According to HSE06 on r2SCAN+rVV10 geometries, Hf0.5Zr0.5O2:Mg (Pca2₁, 3.12% cation-site substitution, 1.56% of O sites vacant for charge balance) (zero stress, single Zr16Hf15MgO63 SQS, homogeneous polarization switching via Pbcm, O ions crossing the cation planes) (remark: not checked against measurements) has a polarization switching barrier of 171.5 meV per formula unit.
According to r²SCAN, polar orthorhombic (Pca21) HfO2 with Ti on 6.25% of the cation sites ((111) film at +1% biaxial strain, one quasi-random Hf30Ti2O64 cell, uniform polarization reversal through the tetragonal structure) (remark: not checked against measurements; the tetragonal structure is distorted) has a polarization switching barrier of 72.0 meV per formula unit, a total energy change on polarization reversal with the dopant configuration frozen of 4.5 meV per formula unit and a ferroelectric polarization Ps along c, half of the total reversal 2P_s of 47.9 μC/cm².
According to r²SCAN, ZrO2:Cd (Pca2₁, 3.12% cation-site substitution, 1.56% of O sites vacant for charge balance) (zero stress, single Zr31CdO63 SQS cell, homogeneous polarization switching with polar and spacer layers interchanged) (remark: not checked against measurements) has a polarization switching barrier of 40.4 meV per formula unit, a total energy change on polarization reversal with the dopant configuration frozen of 15.5 meV per formula unit and a ferroelectric polarization Ps along c, half of the total reversal 2P_s of 48.2 μC/cm².
At the LDA level, wurtzite-type AlN with beryllium substituted on 16.7% and hafnium on 16.7% of the cation sites (σ = 0, Al32Be8Hf8N48 SQS (one configuration), lowest path found for P reversal of 48 f.u., no constraint on the path) (remark: not checked against measurements) shows a polarization switching barrier of 43.7 meV per formula unit.
According to r2SCAN+rVV10, HfO2:Zr (Pca2₁, Zr on 75% of cation sites) (zero stress, single Zr24Hf8O64 SQS cell, homogeneous polarization switching with polar and spacer layers interchanged) (remark: not checked against measurements; another path to the same state is lower) has a polarization switching barrier of 103.1 meV per formula unit.
According to r2SCAN+rVV10, HfO2:Al (Pca2₁, 6.25% cation-site substitution, 1.56% of O sites vacant for charge balance) ((001) film, +2% biaxial strain, Hf30Al2O63 SQS cell, homogeneous polarization switching via the tetragonal phase) (remark: not checked against measurements; the path passes a structure below both polar states; the tetragonal structure is no minimum here, so the path may pass by others) has a polarization switching barrier of 34.7 meV per formula unit.